According to r2SCAN+rVV10 shifted to the HSE06 gap, PaOSBr (space group R3m, rhombohedral) has an onset of direct absorption at 1 per μm of 2.81 eV, a computed onset above band gap of 0.21 eV, an onset of direct absorption at 10 per μm of 2.86 eV, a direct absorption at 589 nm of 0.00 per μm and an efficiency of an ideal solar cell 0.5 μm thick by direct absorption of 6.3 %. At the r2SCAN+U level, Pu3Br3Cl4 (space group I-43d, cubic) shows a sizes of spin moments (with spin-orbit coupling, Pu) of 5.16 μB and a net spin moment (with spin-orbit coupling) of 16.60 μB per formula unit. At the r2SCAN+rVV10 level, C14H6Ag2N2O10U (space group P-1) shows a mean Bader basin volume (Ag) of 20.3 Å³, a mean Bader basin volume (U) of 15.0 Å³, a mean Bader basin volume (C) of 8.2 Å³, a mean Bader basin volume (O) of 15.4 Å³, a mean Bader basin volume (N) of 13.1 Å³ and a mean Bader basin volume (H) of 5.7 Å³. At the r²SCAN level, Ca8Cr3N8 (space group C2/m, monoclinic) shows a net magnetic moment of 0.00 μB/atom. According to r²SCAN, Ta5Mo (space group C2/m, monoclinic) has a wavelength (dip in reflectance) of 530 nm and a reflectance (dip in reflectance) of 46 %. At the HSE level, Rb2KOsO4 (space group I4/mmm, tetragonal) shows a sizes of the largest moments within atomic spheres (Os) of 0.34 μB and a sizes of the largest moments within atomic spheres (O) of 0.22 μB. According to r²SCAN, Sc2CoAgSn2 (space group P3m1, trigonal) has a bulk modulus of 82 GPa. According to r2SCAN+U, Tl2NpO2Cl4 (space group C2/m, monoclinic) has a nearest neighbours (Np–O) of 1.75 Å, a nearest neighbours (Np–Cl) of 2.67 Å and a nearest neighbours (Tl–Cl) of 3.29 Å. According to r2SCAN+rVV10, Tl5Sn3Br12 (space group P-62m) has an elastic constant (C11) of 27.1 GPa, an elastic constant (C12) of 15.3 GPa, an elastic constant (C13) of 15.9 GPa, an elastic constant (C33) of 30.2 GPa and an elastic constant (C44) of 5.6 GPa. According to HSE, Mg3Fe3(AsO4)4 (space group P2_1/c, monoclinic) has a sizes of the largest moments within atomic spheres (Fe) of 3.44 μB. According to r²SCAN, normal spinel magnesium orthostannate has a mean electron effective mass of 0.32 m_e. At the r²SCAN level, CdAl3(BO3)4 (space group R32, rhombohedral) shows an electrons per atom (filled shells, Cd 4d) of 9.9, a band centre from the Fermi level (filled shells, Cd 4d) of -6.25 eV, an electrons per atom (filled shells, Al 3p) of 0.7, a band centre from the Fermi level (filled shells, Al 3p) of -4.63 eV, an electrons per atom (filled shells, B 2p) of 1.0 and a band centre from the Fermi level (filled shells, B 2p) of -4.75 eV. At the r²SCAN level, CeRh2Sn (space group Amm2, orthorhombic) shows a permittivity at 633 nm (ε1) of 13 and a permittivity at 633 nm (ε2) of 29. According to r²SCAN, Mg2Au9Zn (space group P4/mmm, tetragonal) has a field gradient Vzz (Mg) of 0.02 ×10²¹ V/m², a field gradient Vzz (Zn) of -0.15 ×10²¹ V/m², a field gradient's asymmetry (Zn) of 0.00, a quadrupole coupling size (Zn) of 0.448 MHz and a highest NQR line (Zn) of 0.134 MHz. At the r²SCAN level, AgPdCl2F4 (space group P-1, triclinic) shows a mean Bader basin volume (Ag) of 16.4 Å³, a mean Bader basin volume (Pd) of 11.2 Å³, a mean Bader basin volume (Cl) of 23.1 Å³ and a mean Bader basin volume (F) of 13.5 Å³. At the r²SCAN level, SrSc2Pt2 (space group I4/mmm, tetragonal) shows a reflectance (450 nm) of 35 %, a reflectance (550 nm) of 51 %, a reflectance (633 nm) of 55 % and a reflectance (650 nm) of 54 %.